1. Ni4Nb2O9 [Pbcn], (110) surface: r²SCAN+U+rVV10 surface energy 1.46 J/m²
2. Ca6N2Te3 [R-3c], (10-11) surface: r²SCAN+rVV10 (remark: may be polar) surface energy 0.96 J/m²
3. Be1 Hg3 S4 [I-42m], (114)-oriented surface: r2SCAN meta-GGA surface energy 0.36 J/m²
4. ordered Ta0.5Nb0.5 [Cmmm], (112)-oriented surface: r2SCAN meta-GGA surface energy 2.63 J/m²
5. As3 Cd2 Ge2 P1 [C2], (101)-oriented surface: r²SCAN+rVV10 surface energy 0.75 J/m²
6. Ag16 Ge8 Hg1 Mg7 O32 [I-4], (112)-oriented surface: r2SCAN meta-GGA surface energy 0.85 J/m²
7. Ag4 Hg3 Se9 Sn2 [P1], (10-1)-oriented surface: r²SCAN+rVV10 surface energy 0.33 J/m²
8. tricalcium aluminate [P1], (1-11)-oriented surface: r2SCAN meta-GGA surface energy 0.88 J/m²
9. ordered Hf0.5Ti0.5O2 [P-1], (-111)-oriented surface: r2SCAN meta-GGA surface energy 1.09 J/m²
10. Bi2 Rh1 Sr1 [Immm], (103)-oriented surface: r²SCAN+rVV10 surface energy 0.63 J/m²
11. Cu8InGa7O16 [P1], (-111) surface: r2SCAN meta-GGA (remark: may be polar) surface energy 0.81 J/m²
12. N4 Si1 Sn1 Zn2 [Pc], (010)-oriented surface: r²SCAN+rVV10 surface energy 2.06 J/m²